{"formula": "monoclinic TiIrSi₂ (001) surface", "sg": "P2₁/m", "case": "t_film = 6.0 Å", "xc": "r2SCAN meta-GGA", "density of states within about 0.2 eV of the Fermi level [states/eV per atom]": 0.769}
{"formula": "cubic ZnPt (001) surface", "sg": "P2₁3", "case": "t_film = 4.9 Å", "xc": "DFT (PBEsol)", "work function [eV]": 4.96}